Calculated properties

Within HSE06 (partly with r2SCAN force constants) + T-matrix and Boltzmann transport, an As dopant on a Si site (As$_\text{Si}$) in β-silicon nitride (orientationally averaged, -3 charge state, As displaced on relaxation into an interstitial–vacancy-like pair, without phonon–carrier scattering) (remark: the same calculation in r2SCAN missed its lab check on dopants that give free carriers; the defect's scattering is probably a little low; this method makes the pure crystal's conductivity far too high; a defect's relative effect may be much too large) is found to have a number density of defects degrading the 300 K lattice thermal conductivity by 10% of 2.3e+18 cm^-3 and a number density of defects degrading the 300 K lattice thermal conductivity by 50% of 2.9e+19 cm^-3.

Within r2SCAN + T-matrix and Boltzmann transport, Pb on In's site in ZnInGaO4 in R3m (ordered model, charge +1, no free-carrier scattering, averaged over directions) (remark: this method missed its lab check on dopants that give free carriers; the defect's scattering is probably a little low; the real, disordered material conducts heat much less well) is found to have a number density of defects degrading the 300 K lattice thermal conductivity by 10% of 7.8e+19 cm^-3.

Within HSE06 (partly with r2SCAN force constants) + T-matrix and Boltzmann transport, the O vacancy in monoclinic zirconia (four-coordinate oxygen site, q = +2, without phonon-carrier scattering, orientational average) (remark: the same calculation in r2SCAN missed its lab check on dopants that give free carriers; the defect's scattering is probably a little low; the host's anharmonic force constants fit less well than usual; a lower structure may have been missed; this charge state may not be the stable one) is found to have a number density of defects degrading the 300 K lattice thermal conductivity by 10% of 4.8e+19 cm^-3 and a number density of defects degrading the 300 K lattice thermal conductivity by 50% of 8.4e+20 cm^-3.

Within HSE06 (partly with r2SCAN force constants) + T-matrix and Boltzmann transport, a Fe interstitial defect (Fe$_\text{i}$) in wurtzite gallium nitride in P6$_3$mc, no. 186 (q = +3, S = 5/2, without phonon–carrier scattering, orientational average) (remark: the same calculation in r2SCAN missed its lab check on dopants that give free carriers; the defect's scattering is probably a little low; leaves out scattering by the defect's spin or reorientation) is found to have a number density of defects degrading the 300 K lattice thermal conductivity by 10% of 3.4e+18 cm^-3 and a number density of defects degrading the 300 K lattice thermal conductivity by 50% of 5.4e+19 cm^-3.

An Au dopant on an In site (Au$_\text{In}$) in cubic indium oxide (In site with S$_6$ symmetry, neutral charge state) was studied in PBEsol (partly with r2SCAN force constants) + T-matrix and Boltzmann transport (remark: the same calculation in r2SCAN missed its lab check), where its number density of defects degrading the 300 K lattice thermal conductivity by 10% equals 7.9e+19 cm^-3.